Simulation summary

Crystal & Space group & Case & Method & Result \\
\hline
Hf2Zr2S7Se & P3m1 & - & PET-OMat-S+D3(BJ) (machine-learned potential) & volume 22.0 Å³/atom \\
Os4Al & I4/m & on the lattice of Fe4Al & DFT-PBEsol & mean NN distance 2.419 Å; ⟨d_NN⟩ (Os site, 12-fold coordination) 2.537 Å \\